Simulation summary

Q: What does PBEsol give for rock-salt NiH (compare: elements)?
A: The electronic band gap from the PBE functional revised for solids (PBEsol) is 0.00 eV.

Task: estimate the PBEsol result for SrPtGe (Pnma) (compare: structure).
Answer: electronic band gap from the PBE functional revised for solids (PBEsol) 0.00 eV

Q: What does PBEsol give for RhSn2 (I4/mcm) (compare: structure)?
A: The electronic band gap from the PBE functional revised for solids (PBEsol) is 0.00 eV.
When RhSn2 (I4/mcm) is measured, the band gap is 0 eV (C16, a metal, no gap).

Q: What does PBEsol give for ThC4 (C2/m) (compare: mixture)?
A: The electronic band gap from the PBE functional revised for solids (PBEsol) is 0.00 eV.

Q: What does PBEsol give for Ag2TeO3 (P21/c) (compare: mixture)?
A: The electronic band gap from the PBE functional revised for solids (PBEsol) is 1.58 eV.

Task: estimate the PBEsol result for ZrBe2 (P6/mmm) (compare: mixture).
Answer: electronic band gap from the PBE functional revised for solids (PBEsol) 0.00 eV

Task: estimate the PBEsol result for Li2HPO4 (Pmn21) (compare: mixture).
Answer: electronic band gap from the PBE functional revised for solids (PBEsol) 5.25 eV

Q: What does PBEsol give for full-Heusler YPd2Sb (compare: elements)?
A: The electronic band gap from the PBE functional revised for solids (PBEsol) is 0.00 eV.

Task: estimate the PBEsol result for ordered Ga0.5Al0.5Cl2 (I41/a) (compare: mixture).
Answer: electronic band gap from the PBE functional revised for solids (PBEsol) 4.00 eV

Q: What does PBEsol give for Pd2Cu2Zn3Sn (R-3m) (compare: mixture)?
A: The electronic band gap from the PBE functional revised for solids (PBEsol) is 0.00 eV.

Task: estimate the PBEsol result for C49 TiGe2 (compare: mixture).
Answer: electronic band gap from the PBE functional revised for solids (PBEsol) 0.00 eV
When TiGe2 (Fddd) is measured, the band gap is 0 eV (metallic, no gap).